| Formula | Space group | Functional | E_f [eV per atom] |
|---|---|---|---|
| monoclinic Ge1 Sb2 Se3 Y6 | C2/m | r2SCAN+rVV10 | -1.71 |
| trigonal Ge7 Ta10 | P-31m | r²SCAN | -0.34 |
| SrCaAg3 | Cmcm | r²SCAN | -0.28 |
| orthorhombic Ni1 P1 Sc2 | Amm2 | r²SCAN | -1.09 |
| monoclinic Cl6 K2 La1 Tl1 | P2_1/c | r2SCAN+rVV10 | -2.27 |
| tetragonal B2 Co1 Ir1 Sr1 | I-4m2 | r²SCAN | -0.47 |
| monoclinic Ca8 In2 Ru1 | C2/m | r²SCAN | -0.21 |
| CaMg30AlO32 | P4/mmm | r²SCAN | -2.92 |
| orthorhombic La2 Se7 U2 | Imm2 | r2SCAN+rVV10 | -1.90 |
| orthorhombic ordered Ta0.25Nb0.75Mo | Pmmm | r²SCAN | -0.15 |
| orthorhombic Ce3 Pb4 Sn3 | Cmmm | r²SCAN | -0.58 |
| Sc6AuGa5 | Cmmm | r²SCAN | -0.67 |
| Na2BaCeSe4 | P2/m | r2SCAN+rVV10 | -1.78 |
| cubic Ga1 Mg1 Ni1 Pd1 | F-43m | r²SCAN | -0.47 |
| monoclinic Se1 Ti2 | C2/m | r²SCAN | -0.90 |
| monoclinic Cl8 Hg2 Tc1 | C2/m | r2SCAN+rVV10 | -0.90 |
| SrCoGa2 | Cmcm | r²SCAN | -0.28 |
| MgNi7P2 | I4/mmm | r²SCAN | -0.38 |
| Pd8Zn2Al | C2/m | r²SCAN | -0.47 |
| tetragonal Au12 Cu1 Zn3 | P4/mmm | r²SCAN | -0.10 |
| rhombohedral Co1 Ir1 Pt2 | R3m | r²SCAN | 0.00 |
| orthorhombic Fe2 Mg2 Sc5 | Cmce | r²SCAN | 0.03 |
| Ba2MgAgAu | P4/nmm | r²SCAN | -0.42 |
| monoclinic Cu5 Se2 Te2 | C2/m | r²SCAN | -0.08 |
| rhombohedral F6 Ru1 Ti1 | R-3 | r2SCAN+U | -2.79 |
| monoclinic Mg7 Sr3 Zn4 | C2/m | r²SCAN | -0.13 |
| trigonal Cl6 Li1 Os1 Tl1 | P-31c | r2SCAN+rVV10 | -1.10 |
| tetragonal Au1 Fe5 Pt4 | P4/mmm | r²SCAN | -0.25 |
| tetragonal Ge1 Hf1 Ta1 | P4/nmm | r²SCAN | -0.62 |
| triclinic As2 Co2 O7 | P1 | r2SCAN+U | -1.42 |
| PbGaBrCl4 | C2/m | r2SCAN+rVV10 | -1.30 |
| tetragonal Ir4 Rh1 Ta5 | P4/mmm | r²SCAN | -0.62 |